## SrDyAgSe3 [P21/m]
r2SCAN+rVV10 results
remark: 4f levels left out
calculated E_g: 1.20 eV

## hexagonal Mg2Co3Ge [No. 194]
DFT (r2SCAN) results
partial DOS of Co 3d states at E_F per eV and Co atom: 1.08
partial DOS of Ge 4s states at E_F per eV and Ge atom: 0.014
partial DOS of Ge 4p states at E_F per eV and Ge atom: 0.37

## orthorhombic ordered Hf1.5Zr1.5Co2 [No. 38]
DFT (r2SCAN) results
mean net atomic charge of Hf from Bader analysis: 0.85 e
mean net atomic charge of Zr from Bader analysis: 1.23 e
mean net atomic charge of Co from Bader analysis: -1.55 e

## triclinic CsMn2PdBr8 [No. 2]
r2SCAN+U+rVV10 results
volume per atom: 29.9 A^3/atom

## orthorhombic VMoCoPt [No. 47]
DFT (r2SCAN) results
remark: metallic, and in good metals electrons carry most of the heat
bulk/shear modulus ratio: 1.87
longitudinal sound velocity: 5.77 km/s
transverse sound velocity: 3.22 km/s
mean sound speed: 3.59 km/s
θ_Debye: 449 K
minimum lattice thermal conductivity κ_min: 1.2 W/mK

## orthorhombic CaAgZn [No. 62]
DFT (r2SCAN) results
ħω_p: 5.09 eV
rms electron group velocity at E_F: 6.22 ×10⁵ m/s
ρλ: 12.8 ×10⁻¹⁶ Ω m²
minimum unscreened plasma frequency: 4.43 eV
ω_p,max: 5.90 eV
resistivity × MFP along the best axis: 9.74 ×10⁻¹⁶ Ω m²

## tetragonal Pd9Ga2Sb [No. 123]
DFT (r2SCAN) results
minimum palladium–gallium bond distance d_min: 2.71 angstrom
first-neighbor distance r(Pd–Pd): 2.74 angstrom
minimum palladium–antimony bond distance d_min: 2.79 angstrom

## orthorhombic Fe2Co3Si [No. 65]
DFT (r2SCAN) results
incompressibility: 209 GPa

## La2MgMnO6 [C2/m]
r2SCAN+U results
maximum spin moment within an atomic sphere: 2.57 Bohr magnetons

## PtAu4Zn5 [P4/mmm]
DFT (r2SCAN) results
average interband ε₂ between 800 and 2500 nm: 23

## trigonal Cs3KMn2Cl8 [No. 164]
r2SCAN+U+rVV10 results
5p-projected electron count per Cs site in the occupied bands: 6.0
DOS-weighted average of E − E_VBM over occupied Cs 5p states: -6.76 eV
3p-projected electron count per K site in the occupied bands: 6.0
DOS-weighted average of E − E_VBM over occupied K 3p states: -11.71 eV
3d-projected electron count per Mn site in the occupied bands: 5.2
DOS-weighted average of E − E_VBM over occupied Mn 3d states: -2.25 eV

## cubic HfTaRu2 [No. 225]
DFT (r2SCAN) results
mean net atomic charge of Hf from Bader analysis: 1.60 e
mean net atomic charge of Ta from Bader analysis: 1.11 e
mean net atomic charge of Ru from Bader analysis: -1.35 e

## rhombohedral Sc2Pd4InSn [No. 166]
DFT (r2SCAN) results
absorption cross section per particle volume (C_abs/V) for a small sphere immersed in water, 400 to 700 nm: 21 μm²/μm³
absorption cross section per particle volume (C_abs/V) for a small sphere immersed in water, 700 to 1350 nm: 6.2 μm²/μm³

## YSc3C2S2 [P3m1]
DFT (r2SCAN) results
mean net atomic charge of Y from Bader analysis: 1.83 e
mean net atomic charge of Sc from Bader analysis: 1.79 e
mean net atomic charge of C from Bader analysis: -2.19 e
mean net atomic charge of S from Bader analysis: -1.41 e

## Mn2Fe [Cmcm]
DFT (r2SCAN) results
volume per atom: 13.0 A^3/atom

## tetragonal CaYNi4Si4 [No. 123]
DFT (r2SCAN) results
absorption cross section per particle volume (C_abs/V) for a small sphere immersed in water, 400 to 700 nm: 25 μm²/μm³
absorption cross section per particle volume (C_abs/V) for a small sphere immersed in water, 700 to 1350 nm: 6.7 μm²/μm³